Simulation summary

At the optB88-vdW on rev-vdW-DF2 geometries level, an ordered monolayer of the phosphonic acid C6H6F9O3P (R-PO(OH)2 → RPO3H* + ½ H2, R = 1H,1H,2H,2H-perfluorohexyl) on bare Ta(110) (3.72 molecules per nm², 2 per cell) (remark: not checked against measurements; noisy by about 0.05 eV) shows a work function of the bare surface of 4.99 eV.

According to rev-vdW-DF2, an ordered monolayer of the thiol C11H24OS (R-SH → RS* + ½ H2, R = 11-hydroxyundecyl) on clean Au(111) (5.49 molecules/nm², 2 per cell) (remark: not checked against measurements; without the herringbone reconstruction) has a work function of the bare surface of 5.47 eV.

At the optB88-vdW on rev-vdW-DF2 geometries level, an ordered monolayer of the phosphonic acid C10H6F17O3P (R-PO(OH)2 → RPO3H* + ½ H2, R = 1H,1H,2H,2H-perfluorodecyl) on clean Al(111) (3.63 molecules/nm², 1 per cell) (remark: not checked against measurements; noisy by about 0.05 eV) shows a work function of the bare surface of 4.23 eV.

According to optB88-vdW on rev-vdW-DF2 geometries, an ordered monolayer of C6H6O (R-OH → RO* + ½ H2, R = phenyl) on adsorbate-free RuAl(110) (3.19 molecules/nm², 2 per cell) (remark: not checked against measurements; r2SCAN+rVV10's magnetism here may be an artefact; noisy by about 0.05 eV) has a work function of the bare surface of 4.92 eV.

At the BEEF-vdW on rev-vdW-DF2 geometries level, an ordered monolayer of the phosphonic acid C12H27O3P (R-PO(OH)2 → RPO3* + H2, R = dodecyl) on bare Ir(111) (4.49 molecules per nm², 2 per cell) (remark: not checked against measurements) shows a work function of the bare surface of 5.72 eV.

According to optB88-vdW on rev-vdW-DF2 geometries, an ordered monolayer of the carboxylic acid C12H22O2 (R-COOH → RCOO* + ½ H2, R = undec-10-enyl) on adsorbate-free NiAl(110) (4.33 molecules/nm², 1 per cell) (remark: not checked against measurements; noisy by about 0.05 eV) has a work function of the bare surface of 4.92 eV.

According to optB88-vdW on rev-vdW-DF2 geometries, an ordered monolayer of the sulfonic acid C6H6O3S (R-SO3H → RSO3* + ½ H2, R = phenyl) on clean Cu(100) (5.26 molecules/nm², 2 per cell) (remark: not checked against measurements; noisy by about 0.05 eV) has a work function of the bare surface of 4.83 eV.

At the optB88-vdW on rev-vdW-DF2 geometries level, an ordered monolayer of the alcohol C8H18O (R-OH → RO* + ½ H2, R = octyl) on clean Pt(111) (3.75 molecules/nm², 1 per cell) (remark: not checked against measurements; noisy by about 0.05 eV) shows a work function of the bare surface of 6.00 eV.

According to optB88-vdW on rev-vdW-DF2 geometries, an ordered monolayer of the thiol C6H6S (R-SH → RS* + ½ H2, R = phenyl) on bare θ-TaN(0001), Ta termination (3.36 molecules/nm², 1 per cell) (remark: not checked against measurements; noisy by about 0.05 eV) has a work function of the bare surface of 5.26 eV.

At the rev-vdW-DF2 level, an ordered monolayer of the thiol C8H18S (R-SH → RS* + H*, R = octyl, H* on a surface anion) on adsorbate-free RuO₂(110) (3.4 molecules/nm², 2 per cell) (remark: not checked against measurements; r2SCAN+rVV10's magnetism here may be an artefact) shows a work function of the bare surface of 5.68 eV.

According to optB88-vdW on rev-vdW-DF2 geometries, an ordered monolayer of C6H6O (R-OH → RO* + ½ H2, R = phenyl) on clean Ni(111) (4.81 molecules/nm², 2 per cell) (remark: not checked against measurements; noisy by about 0.05 eV) has a work function of the bare surface of 5.38 eV.

According to optB88-vdW on rev-vdW-DF2 geometries, an ordered monolayer of the thiol C8H18S (R-SH → RS* + ½ H2, R = octyl) on clean Nb(110) (3.72 molecules/nm², 2 per cell) (remark: not checked against measurements; noisy by about 0.05 eV) has a work function of the bare surface of 4.71 eV.

According to optB88-vdW on rev-vdW-DF2 geometries, an ordered monolayer of the carboxylic acid C11H5F17O2 (R-COOH → RCOO* + ½ H2, R = 1H,1H,2H,2H-perfluorodecyl) on clean Co(0001) (2.72 molecules/nm², 1 per cell) (remark: not checked against measurements; noisy by about 0.05 eV) has a work function of the bare surface of 5.23 eV.

According to r²SCAN+rVV10 on rev-vdW-DF2 geometries, an ordered monolayer of the carboxylic acid C7H5F9O2 (R-COOH → RCOO* + ½ H2, R = 1H,1H,2H,2H-perfluorohexyl) on clean Mo(110) (2.38 molecules/nm², 1 per cell) (remark: not checked against measurements) has a work function of the bare surface of 4.76 eV.